Simulation summary

When an antiparallel bilayer of MgCl2 on ZrS2 with its upper layer shifted 1/6 of the cell's long diagonal from AbC CbA stacking (sites lettered from the bottom, anions in capitals, strained to a common lattice, AbC AcB is at 1/3) is calculated with r2SCAN+rVV10 (remark: not checked against measurements), the energy difference relative to the AbC AcB stacking configuration is 36.03 meV per unit cell, the interlayer separation measured between the facing planes of atoms is 3.423 Å and the potential step ΔV (upper minus lower vacuum) is 90.5 mV.
We ran harmonic transition-state theory on optB88-vdW//rev-vdW-DF2 on the reaction Al(N(CH3)2)Cl2* → AlCl2* + N(CH3)2* on Al-terminated Ni2Al3(10-11) (remark: the same calculation in rev-vdW-DF2 missed its lab check on barriers) and found that its log10 of the rate constant of the forward reaction in s⁻¹ at 200 °C is 3.3, its log10 of the rate constant of the forward reaction in s⁻¹ at 300 °C is 5.2, its log10 of the rate constant of the forward reaction in s⁻¹ at 400 °C is 6.5, its log10(k_rev/s⁻¹) at 300 °C, per site at unit coverages is 7.9 and its log10 of the fraction of gas-phase collisions with the surface that lead to reaction at 300 °C is 0.0.
When a defect pair of a nitrogen substitutional and an arsenic substitutional in diamond-cubic Ge (Fd-3m) (at the measured lattice, charge 0, C3v symmetry, local vibrational mode: the only one, 2-fold degenerate) is calculated with DFT (PBEsol), the harmonic frequency calculated in the 64-atom host supercell with one k-point is 572 1/cm.
When an O atom (bonded to 3 In and 1 Zn; 3.37 Å from the defect) at an O vacancy holding one H (charge +1; as H on metal; the missing O was bonded to 2 In and 2 Zn; nearest metals Zn at 1.8 Å, Zn at 2.0 Å, In at 2.1 Å, In at 3.0 Å and In at 3.7 Å) in amorphous In-Zn oxide (In:Zn = 2:1) is calculated with DFT (r2SCAN) (remark: such values missed their lab check; a learned potential made the glass; includes a lasting rearrangement of the glass; the sign means little, as η is near 1), the NQCC C_Q for ¹⁷O is 1.91 MHz and the quadrupole asymmetry parameter η is 0.93.
We ran a mean-field microkinetic model on r2SCAN+rVV10//rev-vdW-DF2 (worse than guessing on published processes) on thermal ALD of tungsten on W(110) with WOCl4 as the precursor and 1,3-cyclohexadiene as the co-reactant (doses: 10 Pa for 2 s then 100 Pa for 10 s, with 5 s purges, chd: 1,3-cyclohexadiene) (remark: this model missed its lab check; no growth of W, with solid W17O47 favoured; that may be false, as this functional puts deposition too far uphill) and found that its net W deposition per ALD cycle at 400 °C is 0.00 atoms/nm².
When substitutional bismuth on the hafnium site in m-HfO2 (charge 0, spin 1/2, about C1 symmetry, nucleus: Bi with 7 O at 2.12 to 2.41 Å, part of the defect and with the most spin) is calculated with hybrid DFT (HSE06) (remark: this charge is never the stable one; the isotropic part lacks core polarization), the ²⁰⁹Bi hyperfine coupling, principal component smallest in absolute value is 30179 MHz, the ²⁰⁹Bi Ayy (principal hyperfine value intermediate in magnitude) is 30201 MHz and the principal hyperfine constant A of ²⁰⁹Bi with the greatest absolute value is 30270 MHz.
We ran ωB97X-D3(BJ) on the TS of the gas-phase oxygen-atom transfer Mo(CH2CHCHCH2)2 + N2O → MoO(CH2CHCHCH2)2 + N2 (singlet path) and found that its d(N–O) of the breaking bond is 1.29 Å, its Mayer bond order of the breaking N–O bond is 1.07, its r(Mo–O) for the bond being formed is 2.40 Å and its MBO(Mo···O) for the bond being formed is 0.51.
We ran r2SCAN-D4//ωB97X-D3(BJ) on the gas-phase ion-pair formation e⁻ + Co(EtCp)F → CoF⁻ + EtCp⁺ + e⁻ (remark: not checked against measurements; a ground state's spin is unsure) and found that its thermodynamic threshold energy at 0 K is 9.76 eV.
When Al substituting for Co at the coincidence interface of Si-terminated CoSi2(111) with bcc Ta(110) (substituting for Co 1.2 Å from the interface plane, one solute atom per 1.22 nm², matched at 5:8 surface cells, rotated by 24.7°, Ta strained by 0.5% and -1.5%) is calculated with DFT (r2SCAN) (remark: not checked against measurements; an idealized interface, with no sites tried inside the Ta), the energy of the segregated solute minus that of the solute on a substitutional site in bulk CoSi2 is -0.23 eV.
We ran r2SCAN on HSE06 geometries on a defect pair of substitutional tantalum on the zirconium site and substitutional chlorine on the oxygen site in m-ZrO2 (charge +1, spin 1/2, on the O site with 3 Zr at a mean 2.09 Å, about C1 symmetry) and found that its spin population summed over all Cl atoms is 0.03 electrons, its spin population summed over all O atoms is 0.25 electrons, its spin population summed over all Ta atoms is 0.58 electrons and its spin population summed over all Zr atoms is 0.14 electrons.
We ran r2SCAN ΔSCF on an O atom (of a hydroxyl; neighbours Ga at 1.88 Å (which has 4 O), Zn at 1.94 Å (4 O); H at 0.981 Å; 0.98 Å from the defect) at interstitial H (charge +1; as a hydroxyl; nearest metals Zn at 2.3 Å, Zn at 2.3 Å, Ga at 2.4 Å, Zn at 2.5 Å and Ga at 3.0 Å) in amorphous Ga-Zn mixed oxide with a molar Ga-to-Zn ratio of 1:1 (remark: a learned potential made the glass; without the cell's charged background, about 0.2 eV higher per unit of positive charge) and found that its oxygen 1s core-level binding energy minus its mean value in the film without defects is 1.65 eV.
We ran HSE06 ΔSCF on a Hf atom (bonded to 6 O at 1.98 to 2.28 Å; 3.4 Å from the defect's centre; 3.6 Å into the amorphous HfO2 from the SiO2/HfO2 interface nearest the channel's lower face) at an O vacancy (charge +2; 4.8 Å into the amorphous HfO2 from the SiO2/HfO2 interface nearest the channel's upper face) in a stack of HfO2/SiO2/Si(110) (remark: atoms' shifts narrowly missed their lab check; one small model of the interface; includes a wider rearrangement of the stack; without the defect, a final state kept from drawing electrons into an empty level; a final state kept from drawing electrons into an empty level; the frozen core made Hf's shifts 21% too large in test molecules) and found that its Hf 4f chemical shift relative to the same atom in the absence of the defect is 0.82 eV.
We ran RPBE on r2SCAN geometries on Ta on Zr's site in amorphous ZrB2 (mean over sites) (remark: not checked against measurements; a learned potential made the glass; some hops differ from the host atom's; sites were chosen for an easy hop of the host's atom) and found that its attractive interaction energy with a neighbouring Zr vacancy (negative if repulsive) is -0.07 eV and its Ea(vacancy hop) − Ea(Zr self-hop), from barrier difference minus vacancy binding is 0.89 eV.
When substitutional sulfur on the oxygen site in β-Ga2O3 (on the O site with 3 Ga neighbours at a mean 1.91 Å, net spin 1 μB at charge +1 and 0 μB at charge 0) is calculated with DFT (r2SCAN) (remark: one charge is never the lowest (negative U); from an extrapolated curve; such barriers missed their lab check, and real ones can be far lower), the ΔEb for e⁻ capture (Marcus), initial charge state +1 is 1.18 eV.
We ran PBEsol ΔSCF on r2SCAN+rVV10 geometries on a C atom (bonded to 2 O and C) of intact adsorbed acetic acid on Cu(100) (clean surface) (coverage 0.99 per nm²) and found that its binding energy of the C 1s photoemission line (zero at the Fermi level, calibrated using one measured line) is 287.74 eV.
We ran r2SCAN+rVV10//rev-vdW-DF2 on the reaction RuCl2(CO)3* + Al* → RuCl(CO)3* + AlCl* on Ru(0001) precovered with 13.2 Al per nm² (1.59 nm² cell) (remark: the same calculation in rev-vdW-DF2 missed its lab check on clean surfaces' barriers; an adsorbed state may be short-lived; it may split as it lands; the surface itself rearranges; the search may have missed a lower arrangement of the layer; only an estimate, as no saddle converged) and found that its ΔE‡ from the separately adsorbed reactants is 0.33 eV.
We ran harmonic transition-state theory on RPBE//rev-vdW-DF2 on the reaction Rh(acac)(CO)2* → Rh(CO)2* + acac* on Rh(211) precovered with 1.7 acac per nm² (1.78 nm² cell, acac: acetylacetonate) (remark: may be too fast, as any rise to the separated fragments isn't counted) and found that its log10 of the rate constant of the forward reaction in s⁻¹ at 200 °C is -7.3, its log10 of the rate constant of the forward reaction in s⁻¹ at 300 °C is -3.9 and its log10 of the rate constant of the forward reaction in s⁻¹ at 400 °C is -1.6.
When dissolved Sb in MoSi2 (I4/mmm) (rich limits set by the pure elements or spontaneous vacancies, ignoring other compounds) is calculated with optB86b-vdW on r2SCAN geometries (remark: not checked against measurements; may not be converged with the cell's size; this route is in doubt), the activation energy for interstitial diffusion at equilibrium under Mo-rich conditions, referenced to the most stable site is 8.44 eV and the activation energy for interstitial diffusion at equilibrium under Si-rich conditions, referenced to the most stable site is 7.75 eV.
When the etch step (*Si)(*SiH)SiI2 → the surface without it + SiI2(g) (SiI2 leaving; once the site has reacted with 1 HI) on Si(110), with one H on each top Si atom (1.25 nm² cell) is calculated with HSE06-D3(BJ)//r2SCAN+rVV10 (remark: its k-points omit Γ, so the gap may be too wide), the calculated E_gap (thin slab, incl. surface states, before reaction) is 2.21 eV, the slab valence band maximum (VBM) including surface states, relative to vacuum, before reaction is -5.83 eV, the lowest unoccupied level of the slab relative to the vacuum level before reaction is -3.62 eV, the calculated E_gap (thin slab, incl. surface states, TS) is 1.24 eV, the calculated electronic band gap of the thin slab model at the end of the step, including surface states, with any evolved gas removed is 2.29 eV and the E_HOMO − E_vac of the slab (after the step, any gaseous product desorbed) is -5.56 eV.
We ran harmonic transition-state theory on r2SCAN+rVV10//rev-vdW-DF2 on the surface reaction NbBr5_ad → NbBr4_ad + Br_ad on Si-terminated NbSi2(10-12) in the presence of 9.8 coadsorbed H per nm² (1.53 nm² cell) (remark: the same calculation in rev-vdW-DF2 missed its lab check on clean surfaces' barriers; the surface itself rearranges; the layer rearranges into a higher form than its reference, and a lower one may exist; may be too fast, as any rise to the separated fragments isn't counted) and found that its log10 γ (reaction probability per gas-phase collision with the surface, no blocking by the layer, 300 °C) is 0.0.
When N adatom on clean anatase-TiO2(101), single-adatom limit is calculated with rev-vdW-DF2 (remark: not checked against measurements), the adsorption energy relative to the free atom (negative = bound) is -2.465 eV.
We ran harmonic transition-state theory on RPBE//rev-vdW-DF2 on hydrogen loss from adsorbed SiH3CH3 (SiH3CH3* → SiH2CH3* + H*) on the Si-terminated C54-TiSi2(111) slab carrying 3.7 preadsorbed N(CH3)2/nm² (1.36 nm² cell) (remark: the barrier may be too high, as the path starts above the reactants' lowest state; the layer rearranges into a higher form than its reference, and a lower one may exist) and found that its log10(k_rev/s⁻¹) at 300 °C, per site at unit coverages is 7.4 and its log10 γ (reaction probability per gas-phase collision with the surface, no blocking by the layer, 300 °C) is -16.0.
We ran rev-vdW-DF2 on an ordered monolayer of the alcohol C4H10O (R-OH → RO* + H*, R = butyl, H* on a surface anion) on pristine MgO(100) (3.79 molecules per nm², 1 per cell) (remark: this kind of calculation missed its lab check; such changes were mostly too negative; protons moved, so the layer isn't quite the equation's product) and found that its coating-induced work function change Δφ from the vacuum level shift under flat-band conditions is -0.37 eV.
When gaseous ZrF2(NMe2) (name: (dimethylamido)difluorozirconium) is calculated with G0W0@ωB97X-D3(BJ)//ωB97X-D3(BJ) (remark: not checked against measurements), the binding energy of the occupied level numbered 1 from the HOMO, degenerate sets counted once is 6.9 eV, the binding energy of the occupied level numbered 2 from the HOMO, degenerate sets counted once is 9.2 eV, the binding energy of the occupied level numbered 3 from the HOMO, degenerate sets counted once is 11.7 eV, the binding energy of the occupied level numbered 4 from the HOMO, degenerate sets counted once is 13.6 eV, the binding energy of the occupied level numbered 5 from the HOMO, degenerate sets counted once is 14.1 eV and the binding energy of the occupied level numbered 6 from the HOMO, degenerate sets counted once is 14.4 eV.
When a surface Ta atom (bonded to 6 O; 3.8 Å below the adsorbate-free surface's top heavy atom) beside intact adsorbed HfCl4 on OH-terminated amorphous Ta2O5 (4.7 OH nm⁻²) (coverage 0.79 per nm²) is calculated with r2SCAN+rVV10 (remark: one small patch, and a learned potential made the glass; the surface is metastable, as it has a lower form), the shortest Ta–O bond length is 1.86 Å and the longest Ta-O bond distance is 2.41 Å.
When an In atom (bonded to 6 O at 2.18 to 2.30 Å) in amorphous-phase In2O3 (defect-free, quenched sample 6) is calculated with DFT (r2SCAN) (remark: such values missed their lab check, which had only other elements; a learned potential made the glass), the C_Q(¹¹⁵In) is 124 MHz and the quadrupole asymmetry parameter η is 0.47.
When an In atom (bonded to 6 O; 3.63 Å from the defect) at interstitial H (charge -1; as a hydroxyl; nearest metals Ga at 2.7 Å, Zn at 2.7 Å, In at 2.8 Å, In at 3.0 Å and In at 3.2 Å) in In-Ga-Zn oxide (amorphous, 10:1:1 metal atomic ratio) is calculated with DFT (r2SCAN) (remark: not checked against measurements; a learned potential made the glass; it may ionize in a larger cell; metals trap two of the electrons, and in HSE06 such forms are almost never as stable as charge +1; includes a lasting rearrangement of the glass; without the cell's charged background, about 0.2 eV higher per unit of positive charge; with the core hole its sign may differ), the initial-state In 1s core-level binding energy shift relative to the In average in the defect-free film is -0.23 eV and the initial-state In 1s core-level binding energy shift relative to the same atom in the defect-free structure is -0.09 eV.
We ran hybrid DFT (HSE06) on a defect pair of substitutional scandium on the gallium site and substitutional cadmium on the gallium site in wurtzite GaN (P63mc) (charge 0, spin 1/2, about Cs symmetry, nucleus: Ga with 4 N at 1.94 to 1.95 Å, 4.37 Å from the atom with the most spin, mean of 2 alike) (remark: the isotropic part lacks core polarization) and found that its Fermi contact term for ⁶⁹Ga is -11.0 MHz and its anisotropic part (A∥ − a_iso)/2 of the ⁶⁹Ga hyperfine interaction is 0.79 MHz.
We ran DFT (r2SCAN) on substitutional bismuth on the aluminum site in cubic ScAl (Pm-3m) (rich limits set by the pure elements or spontaneous vacancies, ignoring other compounds) (remark: not checked against measurements) and found that its Bi impurity formation energy in the Sc-rich limit, referenced to bulk Bi is 0.15 eV and its Bi impurity formation energy in the Al-rich limit, referenced to bulk Bi is 1.13 eV.
When gaseous Si(tBu)F2 (name: (tert-butyl)difluorosilicon) is calculated with G0W0@ωB97X-D3(BJ)//ωB97X-D3(BJ) (remark: not checked against measurements), the binding energy of the occupied level numbered 13 from the HOMO, degenerate sets counted once is 16.5 eV, the binding energy of the occupied level numbered 14 from the HOMO, degenerate sets counted once is 16.7 eV, the binding energy of the occupied level numbered 15 from the HOMO, degenerate sets counted once is 17.2 eV, the binding energy of the occupied level numbered 16 from the HOMO, degenerate sets counted once is 18.3 eV, the binding energy of the occupied level numbered 17 from the HOMO, degenerate sets counted once is 19.4 eV and the binding energy of the occupied level numbered 18 from the HOMO, degenerate sets counted once is 19.8 eV.
When a defect pair of a vacancy on the aluminum sublattice and substitutional gallium on the aluminum site in corundum (Al2O3) (charge -2, spin 1/2, about C1 symmetry, nucleus: Ga with 6 O at 1.81 to 2.19 Å, part of the defect, 4.13 Å from the atom with the most spin) is calculated with DD-PBE0 on HSE06 geometries (remark: the isotropic part lacks core polarization), the Fermi contact term for ⁶⁹Ga is -2.02 MHz and the anisotropic part (A∥ − a_iso)/2 of the ⁶⁹Ga hyperfine interaction is 0.26 MHz.
When an O atom (bonded to 3 Al at 1.76 to 1.94 Å; 5.4 Å from the defect's centre; 2.9 Å into the amorphous Al2O3 from the interface at the Si face (0001) of 4H-SiC) at interstitial H (charge +1; 4.0 Å into the amorphous Al2O3 from the interface at the Si face (0001) of 4H-SiC) in a stack of Al2O3 on 4H-SiC(0001) is calculated with r2SCAN ΔSCF on HSE06 geometries (remark: atoms' shifts narrowly missed their lab check; one small model of the interface), the O 1s chemical shift relative to the same atom in the absence of the defect is 0.32 eV.